crystal & space group & functional & remark & highest optical phonon frequency at Γ [cm⁻¹] \\
\hline
La2GaAl2Sn & P-6m2 & PET-MAD-S 1.6 (machine-learned potential) & without LO-TO splitting & 332 \\
SrNiZnSi & No. 160 & SevenNet-l3i5 (machine-learned potential) & without LO-TO splitting & 309 \\
CaPdGa & No. 14 & GGA-PBEsol & without LO-TO splitting & 233 \\
SrCoNi$_{3}$O$_{8}$ & No. 166 & CHGNet 0.3.0 (machine-learned potential) & without LO-TO splitting & 574 \\
InAlPBi & No. 156 & GGA-PBEsol & without LO-TO splitting & 330 \\
SrGd$_{2}$NiO$_{5}$ & No. 71 & PET-OMat-S (machine-learned potential) & without LO-TO splitting & 758 \\
NbWAl$_{6}$ & No. 65 & GGA-PBEsol & without LO-TO splitting & 406 \\
HfPdAg & No. 107 & MACE-MPA-0 (machine-learned potential) & without LO-TO splitting & 176 \\